First-principles data

Crystal, Space group, Case, Theory, Remark, WF [eV]
FeNaH3(11-20), "P63/mmc, no. 194", 7.5 Å film, HSE, "doubtful: the cells may be in different spin or electronic states, so their differences needn't come from the stated change", 3.33